Simulation summary

| crystal | symmetry | system | theory | Γ_4ph/Γ_total of heat-carrying phonons at 750 K (r2SCAN, BTE) [%] | MFP below which phonons contribute 50% of κ_lat at 750 K (r²SCAN, BTE) [nm] |
|---|---|---|---|---|---|
| As4BeGe2Zn | I-42m | temperature: 750 | r2SCAN+rVV10 | 18.3 | 89.2 |